Q: What does DFT (LDA) give for S3SrV [Cmc21]?
A: The TD-DFT reflectivity R at λ = 58.4 nm is 5 %, the TD-DFT reflectivity R at λ = 30.4 nm is 0.32 %, the attenuation length at a wavelength of 58.4 nm from time-dependent DFT is 14.7 nm and the attenuation length at a wavelength of 30.4 nm from time-dependent DFT is 51.7 nm.

Task: estimate the DFT (r2SCAN) result for CsFNb4O5 [P4/mmm].
Answer: TD-DFT reflectivity R at λ = 58.4 nm 13.8 %, TD-DFT reflectivity R at λ = 30.4 nm 2.55 %, attenuation length at a wavelength of 58.4 nm from time-dependent DFT 7.3 nm and attenuation length at a wavelength of 30.4 nm from time-dependent DFT 8.3 nm

Q: What does DFT (r2SCAN) give for B4Cr2Mo [Immm]?
A: The TD-DFT reflectivity R at λ = 58.4 nm is 37.9 %, the TD-DFT reflectivity R at λ = 30.4 nm is 0.72 %, the attenuation length at a wavelength of 58.4 nm from time-dependent DFT is 6.3 nm and the attenuation length at a wavelength of 30.4 nm from time-dependent DFT is 18.0 nm.

Q: What does DFT (r2SCAN) give for BFeSi [Cmcm]?
A: The TD-DFT reflectivity R at λ = 58.4 nm is 27.7 %, the TD-DFT reflectivity R at λ = 30.4 nm is 0.62 %, the attenuation length at a wavelength of 58.4 nm from time-dependent DFT is 11.8 nm and the attenuation length at a wavelength of 30.4 nm from time-dependent DFT is 33.9 nm.

Task: estimate the DFT (r2SCAN) result for B4Mo3Ti3 [Amm2].
Answer: TD-DFT reflectivity R at λ = 58.4 nm 34.4 %, TD-DFT reflectivity R at λ = 30.4 nm 2.09 %, attenuation length at a wavelength of 58.4 nm from time-dependent DFT 7.5 nm and attenuation length at a wavelength of 30.4 nm from time-dependent DFT 8.2 nm

Task: estimate the DFT (LDA) result for cubic boron phosphide.
Answer: TD-DFT reflectivity R at λ = 58.4 nm 26.2 %, TD-DFT reflectivity R at λ = 30.4 nm 0.62 %, attenuation length at a wavelength of 58.4 nm from time-dependent DFT 11.6 nm and attenuation length at a wavelength of 30.4 nm from time-dependent DFT 84.7 nm

Task: estimate the DFT (LDA) result for Ti5Si3 (pentatitanium trisilicide) [P63/mcm].
Answer: TD-DFT reflectivity R at λ = 58.4 nm 8.1 %, TD-DFT reflectivity R at λ = 30.4 nm 1.49 %, attenuation length at a wavelength of 58.4 nm from time-dependent DFT 42.0 nm and attenuation length at a wavelength of 30.4 nm from time-dependent DFT 10.0 nm

Q: What does DFT (LDA) give for LiO3Ru [R3c]?
A: The TD-DFT reflectivity R at λ = 58.4 nm is 12.5 %, the TD-DFT reflectivity R at λ = 30.4 nm is 1.25 %, the attenuation length at a wavelength of 58.4 nm from time-dependent DFT is 6.5 nm and the attenuation length at a wavelength of 30.4 nm from time-dependent DFT is 15.1 nm.

Q: What does DFT (LDA) give for double perovskite Ba2MnMoO6?
A: The TD-DFT reflectivity R at λ = 58.4 nm is 20.48 %, the TD-DFT reflectivity R at λ = 30.4 nm is 1.57 %, the attenuation length at a wavelength of 58.4 nm from time-dependent DFT is 4.3 nm and the attenuation length at a wavelength of 30.4 nm from time-dependent DFT is 15.2 nm.

Q: What does DFT (LDA) give for Cl5Cs2IrO [Cmcm]?
A: The TD-DFT reflectivity R at λ = 58.4 nm is 10.3 %, the TD-DFT reflectivity R at λ = 30.4 nm is 0.43 %, the attenuation length at a wavelength of 58.4 nm from time-dependent DFT is 10.1 nm and the attenuation length at a wavelength of 30.4 nm from time-dependent DFT is 68.7 nm.

Q: What does DFT (r2SCAN) give for MgIrZn2 [Cmcm]?
A: The TD-DFT reflectivity R at λ = 58.4 nm is 4.15 %, the TD-DFT reflectivity R at λ = 30.4 nm is 0.50 %, the attenuation length at a wavelength of 58.4 nm from time-dependent DFT is 15.3 nm and the attenuation length at a wavelength of 30.4 nm from time-dependent DFT is 19.6 nm.

Task: estimate the DFT (r2SCAN) result for AlB2W2 [Cmmm].
Answer: TD-DFT reflectivity R at λ = 58.4 nm 40.0 %, TD-DFT reflectivity R at λ = 30.4 nm 0.24 %, attenuation length at a wavelength of 58.4 nm from time-dependent DFT 7.5 nm and attenuation length at a wavelength of 30.4 nm from time-dependent DFT 27.1 nm

Q: What does DFT (r2SCAN) give for AgCaZn [Pnma]?
A: The TD-DFT reflectivity R at λ = 58.4 nm is 0.90 %, the TD-DFT reflectivity R at λ = 30.4 nm is 1.05 %, the attenuation length at a wavelength of 58.4 nm from time-dependent DFT is 23.9 nm and the attenuation length at a wavelength of 30.4 nm from time-dependent DFT is 16.1 nm.

Q: What does DFT (LDA) give for Cs2ReCl6 (cesium hexachlororhenate) [Fm-3m]?
A: The TD-DFT reflectivity R at λ = 58.4 nm is 12.9 %, the TD-DFT reflectivity R at λ = 30.4 nm is 0.36 %, the attenuation length at a wavelength of 58.4 nm from time-dependent DFT is 9.3 nm and the attenuation length at a wavelength of 30.4 nm from time-dependent DFT is 147.2 nm.

Q: What does DFT (r2SCAN) give for Ge3Sc5 [P63/mcm]?
A: The TD-DFT reflectivity R at λ = 58.4 nm is 1.5 %, the TD-DFT reflectivity R at λ = 30.4 nm is 2.67 %, the attenuation length at a wavelength of 58.4 nm from time-dependent DFT is 101.4 nm and the attenuation length at a wavelength of 30.4 nm from time-dependent DFT is 8.1 nm.

Q: What does DFT (r2SCAN) give for Ca2IrO6Ru [P21/c]?
A: The TD-DFT reflectivity R at λ = 58.4 nm is 7.7 %, the TD-DFT reflectivity R at λ = 30.4 nm is 3.89 %, the attenuation length at a wavelength of 58.4 nm from time-dependent DFT is 8.0 nm and the attenuation length at a wavelength of 30.4 nm from time-dependent DFT is 10.6 nm.

Q: What does DFT (r2SCAN) give for CuFe2O12V3 [P-1]?
A: The TD-DFT reflectivity R at λ = 58.4 nm is 4.9 %, the TD-DFT reflectivity R at λ = 30.4 nm is 0.58 %, the attenuation length at a wavelength of 58.4 nm from time-dependent DFT is 10.7 nm and the attenuation length at a wavelength of 30.4 nm from time-dependent DFT is 18.0 nm.

Task: estimate the DFT (r2SCAN) result for GdNpTe4 [P4mm].
Answer: TD-DFT reflectivity R at λ = 58.4 nm 1.48 %, TD-DFT reflectivity R at λ = 30.4 nm 0.34 %, attenuation length at a wavelength of 58.4 nm from time-dependent DFT 37.1 nm and attenuation length at a wavelength of 30.4 nm from time-dependent DFT 27.2 nm

Task: estimate the DFT (LDA) result for AlFe5Mn2 [I4/mmm].
Answer: TD-DFT reflectivity R at λ = 58.4 nm 9.9 %, TD-DFT reflectivity R at λ = 30.4 nm 0.48 %, attenuation length at a wavelength of 58.4 nm from time-dependent DFT 8.9 nm and attenuation length at a wavelength of 30.4 nm from time-dependent DFT 25.9 nm

Q: What does DFT (r2SCAN) give for Al2GeMn3 [C2/m]?
A: The TD-DFT reflectivity R at λ = 58.4 nm is 8.1 %, the TD-DFT reflectivity R at λ = 30.4 nm is 0.20 %, the attenuation length at a wavelength of 58.4 nm from time-dependent DFT is 19.7 nm and the attenuation length at a wavelength of 30.4 nm from time-dependent DFT is 38.5 nm.

Q: What does DFT (r2SCAN) give for BaZnMoF7 [P21/c]?
A: The TD-DFT reflectivity R at λ = 58.4 nm is 10.68 %, the TD-DFT reflectivity R at λ = 30.4 nm is 0.78 %, the attenuation length at a wavelength of 58.4 nm from time-dependent DFT is 6.4 nm and the attenuation length at a wavelength of 30.4 nm from time-dependent DFT is 15.7 nm.

Task: estimate the DFT (r2SCAN) result for FeMn [Pm-3m].
Answer: TD-DFT reflectivity R at λ = 58.4 nm 10.5 %, TD-DFT reflectivity R at λ = 30.4 nm 0.52 %, attenuation length at a wavelength of 58.4 nm from time-dependent DFT 8.4 nm and attenuation length at a wavelength of 30.4 nm from time-dependent DFT 21.9 nm

Q: What does DFT (r2SCAN) give for Ce4C2Cl5 [Immm]?
A: The TD-DFT reflectivity R at λ = 58.4 nm is 7.4 %, the TD-DFT reflectivity R at λ = 30.4 nm is 0.94 %, the attenuation length at a wavelength of 58.4 nm from time-dependent DFT is 8.6 nm and the attenuation length at a wavelength of 30.4 nm from time-dependent DFT is 43.3 nm.

Q: What does DFT (LDA) give for AlSiP3 [Pnma]?
A: The TD-DFT reflectivity R at λ = 58.4 nm is 10.6 %, the TD-DFT reflectivity R at λ = 30.4 nm is 0.25 %, the attenuation length at a wavelength of 58.4 nm from time-dependent DFT is 40.8 nm and the attenuation length at a wavelength of 30.4 nm from time-dependent DFT is 260.2 nm.

Q: What does DFT (LDA) give for EuIr2Si2 [I4/mmm]?
A: The TD-DFT reflectivity R at λ = 58.4 nm is 10.9 %, the TD-DFT reflectivity R at λ = 30.4 nm is 1.24 %, the attenuation length at a wavelength of 58.4 nm from time-dependent DFT is 10.7 nm and the attenuation length at a wavelength of 30.4 nm from time-dependent DFT is 20.2 nm.

Q: What does DFT (LDA) give for O6RuSr3 [P21/c]?
A: The TD-DFT reflectivity R at λ = 58.4 nm is 6.1 %, the TD-DFT reflectivity R at λ = 30.4 nm is 1.69 %, the attenuation length at a wavelength of 58.4 nm from time-dependent DFT is 8.9 nm and the attenuation length at a wavelength of 30.4 nm from time-dependent DFT is 17.7 nm.